DFT results

Hf2Zr2CN3 (P-6m2), neutral N-site vacancy (VN) (next to 6 Hf), supercell size: 32 atoms | DFT (PBE) | near-Fermi-level density of states (DOS, window half-width ≈ 0.4 eV) 0.279 states/eV per atom
HfMoN2 (P-6m2), neutral N interstitial, 36-atom cell | DFT (PBEsol) | near-Fermi-level density of states (DOS, window half-width ≈ 0.4 eV) 0.442 states/eV per atom
rocksalt ScN, neutral Sc-site vacancy (VSc), supercell size: 32 atoms | DFT (PBE) | near-Fermi-level density of states (DOS, window half-width ≈ 0.4 eV) 0.258 states/eV per atom
Si5C3Ge2 (P3m1), neutral Si-on-C antisite (site 1 of 3), 30-atom cell | GFN1-xTB (tight binding) (remark: doubtful: it relaxed to a cell whose proportions differ from the given one's by over 8%) | near-Fermi-level density of states (DOS, window half-width ≈ 0.4 eV) 0.105 states/eV per atom
ordered Hf0.5Ti0.5N (P-6m2), neutral N-site vacancy (VN), supercell size: 36 atoms | DFT (PBEsol) | near-Fermi-level density of states (DOS, window half-width ≈ 0.4 eV) 0.311 states/eV per atom
C15 YAl2, substitutional Ge on the Al site (GeAl), 1 of 16 replaced | DFT (PBEsol) | near-Fermi-level density of states (DOS, window half-width ≈ 0.4 eV) 0.481 states/eV per atom
VCrP2Se8 (P1), neutral Se-site vacancy (v_Se) (site 2 of 4), supercell size: 36 atoms | rVV10 (remark: doubtful: it relaxed to a cell whose proportions differ from the given one's by over 8%) | near-Fermi-level density of states (DOS, window half-width ≈ 0.4 eV) 0.366 states/eV per atom | spin polarisation in the vicinity of the Fermi level 60.87 % | M_tot per cell 14.5 μ_B | maximum spin magnetic moment on a single atom 2.806 μ_B
Ba2IrO4 (I4/mmm), substitutional N on the O site (NO) (next to 1 Ir), 1 of 20 replaced | r2SCAN meta-GGA | near-Fermi-level density of states (DOS, window half-width ≈ 0.4 eV) 0.480 states/eV per atom
ZrTiN2 (Cmmm), neutral Zr vacancy (site 1 of 2), 32-atom cell | r2SCAN meta-GGA | near-Fermi-level density of states (DOS, window half-width ≈ 0.4 eV) 0.361 states/eV per atom
Ag6InSn (P4/mmm) | RPBE (remark: doubtful) | near-Fermi-level density of states (DOS, window half-width ≈ 0.4 eV) 0.276 states/eV per atom
MoP (P3m1), neutral B interstitial defect (B_i), supercell size: 36 atoms | PW91 | near-Fermi-level density of states (DOS, window half-width ≈ 0.4 eV) 0.363 states/eV per atom
WO2 (P2_1/c) | DFT (PBEsol) | near-Fermi-level density of states (DOS, window half-width ≈ 0.4 eV) 0.246 states/eV per atom
Co2NiSi6 (P-3m1), substitutional Ga on the Si site (GaSi) (next to 4 Co), 1 of 24 replaced | DFT (PBE) | near-Fermi-level density of states (DOS, window half-width ≈ 0.4 eV) 0.281 states/eV per atom
NbWS2Se2 (P-6m2), neutral Nb-site vacancy (VNb), supercell size: 24 atoms | GFN1-xTB (tight binding) | near-Fermi-level density of states (DOS, window half-width ≈ 0.4 eV) 0.578 states/eV per atom
SrCuSb (P6_3/mmc) | DFT (PBEsol) | near-Fermi-level density of states (DOS, window half-width ≈ 0.4 eV) 0.247 states/eV per atom
VSn2 (Fddd), substitutional Sb on the Sn site (Sb_Sn) (site 2 of 2), with 12.5% antimony | r2SCAN meta-GGA | near-Fermi-level density of states (DOS, window half-width ≈ 0.4 eV) 0.608 states/eV per atom
GaTa4Se8 (F-43m) | r2SCAN meta-GGA (remark: doubtful) | near-Fermi-level density of states (DOS, window half-width ≈ 0.4 eV) 0.383 states/eV per atom
B2 MgY (Pm-3m), La substituting for Y, 1 in 16 | DFT (PBE) | near-Fermi-level density of states (DOS, window half-width ≈ 0.4 eV) 1.046 states/eV per atom
AgAl (P-6m2) | DFT (PBE) | near-Fermi-level density of states (DOS, window half-width ≈ 0.4 eV) 0.257 states/eV per atom
PdPtGe (P1), neutral Pt vacancy (site 1 of 3), 27-atom cell | DFT (PBE) | near-Fermi-level density of states (DOS, window half-width ≈ 0.4 eV) 0.247 states/eV per atom
ordered W0.5Mo0.5Si2 (C2/m) | DFT (PBEsol) | near-Fermi-level density of states (DOS, window half-width ≈ 0.4 eV) 0.124 states/eV per atom
potarite (PdHg), substitutional Al on the Hg site (AlHg), 1 of 16 replaced | DFT (PBEsol) | near-Fermi-level density of states (DOS, window half-width ≈ 0.4 eV) 0.311 states/eV per atom
ZrPtS2Se2 (P3m1), Ta substituting for Zr, 1 in 4 | rev-vdW-DF2 | near-Fermi-level density of states (DOS, window half-width ≈ 0.4 eV) 0.215 states/eV per atom
Ge3C (C2/m), substitutional Sb on the Ge site (SbGe) (4-fold site), with 8.33% antimony | r2SCAN meta-GGA | near-Fermi-level density of states (DOS, window half-width ≈ 0.4 eV) 0.137 states/eV per atom